* 4H-SiC, doped with 10^16 cm⁻³ Al, grown at 2100 °C with anion share 1: r2SCAN log10 hole carrier concentration (cm-3) 15.93, log10 of the compensating charge density in e/cm³ 13.3, thermodynamic supersaturation -2.84 eV